Simulation summary

- amorphous GeO2, substitutional Hf on the Ge site: HSE06 (remark: this method missed its lab check; a learned potential made the glass) spread (1σ) across sites of the vertical defect level above Ev for charge +1 to 0 0.47 eV
- amorphous Si2N2O, Fe interstitial defect: HSE06 (remark: this method missed its lab check in oxides; a learned potential made the glass; often inside a band) spread (1σ) across sites of the vertical defect level above Ev for charge +1 to +2 0.61 eV
- amorphous Nb2O5, O self-interstitial: HSE06 (remark: this method missed its lab check; a learned potential made the glass; only 3 of 6 sites gave a value) spread (1σ) across sites of the vertical defect level above Ev for charge -2 to -1 0.01 eV
- amorphous HfO2, C interstitial defect: HSE06 (remark: this method missed its lab check; a learned potential made the glass; often inside a band) spread (1σ) across sites of the vertical defect level above Ev for charge +2 to +3 0.27 eV
- amorphous WO3, Ti on W's site: HSE06 (remark: this method missed its lab check; a learned potential made the glass) spread (1σ) across sites of the vertical defect level above Ev for charge -1 to -2 0.51 eV
- amorphous ZnSnO3, Ti on Sn's site: HSE06 (remark: this method missed its lab check; a learned potential made the glass; only 2 of 6 sites gave a value) spread (1σ) across sites of the vertical defect level above Ev for charge -1 to 0 0.13 eV
- amorphous Al2HfO5, substitutional Nb on the Al site: HSE06 (remark: this method missed its lab check; a learned potential made the glass) spread (1σ) across sites of the vertical defect level above Ev for charge +2 to +1 0.13 eV, spread (1σ) across sites of the vertical defect level above Ev for charge +1 to +2 0.24 eV, spread (1σ) across sites of the vertical defect level above Ev for charge +1 to 0 0.15 eV, spread (1σ) across sites of the vertical defect level above Ev for charge 0 to +1 0.24 eV, spread (1σ) across sites of the vertical defect level above Ev for charge -1 to 0 0.29 eV
- amorphous HfSiO4, substitutional S on the O site: HSE06 (remark: this method missed its lab check; a learned potential made the glass) spread (1σ) across sites of the vertical defect level above Ev for charge +1 to 0 0.44 eV, spread (1σ) across sites of the vertical defect level above Ev for charge 0 to +1 0.29 eV, spread (1σ) across sites of the vertical defect level above Ev for charge -1 to 0 0.55 eV
- amorphous InGaZnO4, C on Zn's site: HSE06 (remark: this method missed its lab check; a learned potential made the glass; only 3 of 6 sites gave a value) spread (1σ) across sites of the vertical defect level above Ev for charge 0 to +1 0.15 eV
- amorphous Hf2Si2N2O5, C interstitial defect: HSE06 (remark: this method missed its lab check in oxides; a learned potential made the glass; only 3 of 6 sites gave a value) spread (1σ) across sites of the vertical defect level above Ev for charge 0 to -1 0.20 eV, spread (1σ) across sites of the vertical defect level above Ev for charge -3 to -2 0.70 eV
- amorphous TiO2, substitutional W on the Ti site: HSE06 (remark: this method missed its lab check; a learned potential made the glass; only 3 of 6 sites gave a value) spread (1σ) across sites of the vertical defect level above Ev for charge +2 to +1 0.09 eV
- amorphous AlN, substitutional Gd on the Al site: HSE06 (remark: this method missed its lab check in oxides; a learned potential made the glass; only 3 of 6 sites gave a value) spread (1σ) across sites of the vertical defect level above Ev for charge +1 to 0 0.04 eV
- amorphous Si4N2O5, substitutional Y on the Si site: HSE06 (remark: this method missed its lab check in oxides; a learned potential made the glass; HSE06 spreads holes too much in silica) spread (1σ) across sites of the vertical defect level above Ev for charge 0 to -1 0.49 eV
- amorphous In2O3, substitutional Se on the O site: HSE06 (remark: this method missed its lab check; a learned potential made the glass; often inside a band) spread (1σ) across sites of the vertical defect level above Ev for charge +1 to 0 0.23 eV
- amorphous ZrSiO4, holes trapped by the film itself: HSE06 (remark: this method missed its lab check; a learned potential made the glass; only 2 of 6 sites gave a value) spread (1σ) across sites of the vertical defect level above Ev for charge +2 to +1 0.09 eV
- amorphous ZrO2, C on O's site: HSE06 (remark: this method missed its lab check; a learned potential made the glass) spread (1σ) across sites of the vertical defect level above Ev for charge -2 to -1 0.24 eV